Computed values

At the r²SCAN+rVV10 level, the reaction Ga* + 3 F* + 3 Zn(C2H5)2(g) → Ga vacancy + Ga(C2H5)3(g) + 3 ZnF(C2H5)(g) at a top Ga atom (originally bonded to 6 F) on GaF3(01-12) at its sixfold site (2.01 nm² cell) (remark: this method missed its lab check on which materials etch) shows an overall reaction energy per atom removed of 3.91 eV.

According to r²SCAN+rVV10, the reaction Cd* + 2 F* + CH3OH(g) → Cd vacancy + CdF(OCH3)(g) + HF(g) at a top Cd atom (originally bonded to 7 F) on CdF2(111) (1.50 nm² cell) (remark: this method missed its lab check on which materials etch) has an overall reaction energy per atom removed of 5.18 eV.

At the ωB97M-V//r²SCAN+rVV10 level, the reaction Hf* + 4 F* + 4 SiI4(g) → Hf vacancy + HfI4(g) + 4 SiFI3(g) at a top Hf atom (originally bonded to 6 F) on amorphous HfOF2 (1.39 nm² surface cell) (remark: r2SCAN+rVV10 missed its lab check on which materials etch; one site of one small amorphous model) shows an overall reaction energy per atom removed of 2.12 eV.

According to rev-vdW-DF2//r²SCAN+rVV10, the reaction Hf* + 4 F* + 2 H(Me2amd)(g) → HfF2(Me2amd)2(g) + 2 HF(g) (Me2amd = N,N'-dimethylacetamidinate) at the added Hf atom (originally bonded to 6 F) on HfF4(100) surface with one added formula unit of HfF4 (1.52 nm² surface cell) (remark: r2SCAN+rVV10 missed its lab check on which materials etch) has an overall reaction energy per atom removed of 2.10 eV.

According to HSE06-D3(BJ)//r²SCAN+rVV10, the reaction Hf* + 4 F* + 4 CH3COOH(g) → Hf vacancy + Hf(CH3COO)4(g) + 4 HF(g) at a top Hf atom (originally bonded to 6 F; already out on the surface, 6.3 Å from its lattice site) on fluorinated m-HfO2(-111) with 18.3 F/nm² (reconstructed surface, 1.31 nm² cell) (remark: r2SCAN+rVV10 missed its lab check on which materials etch; the surface has many rebuilt forms, and lower ones may exist; the surface is metastable, as it has a lower form) has an overall reaction energy per atom removed of 2.82 eV.

According to ωB97M-V//r²SCAN+rVV10, the reaction Mg* + 2 HCl(g) + 2 CH3CN(g) → Mg vacancy holding 2 H + MgCl2(CH3CN)2(g) at a top Mg atom (originally bonded to 5 O) on (100)-oriented MgO with a clean surface (1.41 nm² surface cell) (remark: not checked against measurements) has an overall reaction energy per atom removed of -0.79 eV.

According to HSE06-D3(BJ)//r²SCAN+rVV10, the etch reaction ScF3(s) + H2O(g) → ScF2(OH)(g) + HF(g) of ScF3 bulk phase (Pm-3m) (remark: only r2SCAN+rVV10 has a lab check's verdict) has an overall reaction energy per atom removed of 4.26 eV.

At the HSE06-D3(BJ)//r²SCAN+rVV10 level, the reaction Al* + 3 F* + 2 CF3COOH(g) → Al vacancy + AlF(CF3COO)2(g) + 2 HF(g) at a top Al atom (originally bonded to 3 F and 3 O) on fluorinated (0001)-oriented alpha-phase Al2O3, fluorine areal density 10.2×10¹⁴ cm⁻² (reconstructed surface, 1.37 nm² cell) (remark: r2SCAN+rVV10 missed its lab check on which materials etch; the surface has many rebuilt forms, and lower ones may exist) shows an overall reaction energy per atom removed of 4.49 eV.